{"compound": "reaction Ru(cymene)(chd)* + O* → Ru(cymene)* + cyclo[CH(O)CH2CH2CHCHCH]* on Ru(10-15)", "system": "chd: 1,3-cyclohexadiene, cymene: p-cymene", "method": "RPBE//rev-vdW-DF2", "remark": "the barrier may be far too high, as the path may not begin at the reactant's lowest pose", "transition-state energy relative to the separately adsorbed reactants [eV]": 2.93}
{"compound": "the reaction MoF6* + BH2* → MoF5* + BH2F* on Mo(110)", "method": "rev-vdW-DF2", "remark": "this method missed its lab check; an adsorbed state has a lower form, perhaps behind a barrier; the path may rise further; a lower minimum lies just before the saddle; only an estimate, as no saddle converged; further bonds break past the saddle", "transition-state energy relative to the separately adsorbed reactants [eV]": 0.20}